| Crystal | Case | Theory | Remark | Mean bond length of O bound to 2 cations (at the surface) [Å] | Mean Bader charge of O bound to 2 cations (at the surface) [e] | Mean bond length of O bound to 3 cations (at the surface) [Å] | Mean Bader charge of O bound to 3 cations (at the surface) [e] | Mean bond length of O bound to 4 cations (at the surface) [Å] | Mean Bader charge of O bound to 4 cations (at the surface) [e] |
|---|---|---|---|---|---|---|---|---|---|
| m-HfO₂ (111) slab in vacuum (P21/c, 5 cation layers) | 49 Å² surface cell with 1 O chemisorbed on each side of the slab in a peroxide configuration | r2SCAN+rVV10 | not checked against measurements | 1.98 | -1.23 | 2.13 | -1.31 | 2.19 | -1.34 |
| unsupported 5-cation-layer ZrO₂ (211) slab cleaved from the antipolar Pbca phase | indexed to lattice parameters 10.1, 5.3 and 5.1 Å, clean slab with relaxed in-plane lattice vectors, areas of the bulk-truncated slab | r2SCAN+rVV10 | not checked against measurements | 1.99 | -1.26 | 2.16 | -1.34 | 2.18 | -1.35 |